First-principles data

r²SCAN+rVV10 predicts that MoCl5 adsorbed on a full inhibitor layer of butanethiol (bound by BuSH + OH* → C4H9S* + H2O; 3.0 per nm²), less one molecule per cell, on hydroxylated m-ZrO2(-111) with 4.5 bridging OH/nm² (supercell area of 1.33 nm²) has a shortest distance from the molecule's Cl to the surface's Zr of 2.78 Å, a shortest distance from the molecule's Mo to an inhibitor's S of 2.36 Å, a height of the precursor's Mo above the undisturbed layer's top heavy atom of -1.6 Å and a net Bader charge of the adsorbed molecule of -0.49 e.